Task: estimate the r2SCAN result for zincblende SnGe.
Answer: bulk modulus 56 GPa

Task: estimate the PBEsol result for cubic W<sub>3</sub>GaC (space group Pm-3m, no. 221).
Answer: bulk modulus 280 GPa